Simulation summary

* HfS (I41md): DFT (PBEsol) formation energy -1.64 eV atom⁻¹
* SnHfO4 (Pmmm, orthorhombic), on the lattice of SnGeO4: HSE06 hybrid DFT theoretical smallest direct gap 5.324 eV